Calculated properties

formula; space group; system; method; cell volume per atom [Å^3/atom]
W2SSeTe2; P3m1; -3% biaxial strain in the (0001) plane; LDA; 20
TiCrTaC; P-3m1; under 15 GPa pressure; r2SCAN; 12
Ge2ZrSnO6; Fm-3m; -; PBE; 14
Mg2HgIn2Si; Pm; -; PBEsol; 22